Fd-3m Si with [O_Si] = 1.5×10²¹ cm⁻³ (3.12% of lattice sites), periodic array of neutral dopants, at the undoped r2SCAN lattice, site symmetry mm2, no spin-orbit coupling
functional: r2SCAN
remark: not checked against measurements; the host is distorted throughout the cell; one dopant per cell can't show mixed charge states
number of free charge carriers in the host bands per impurity atom: 0.00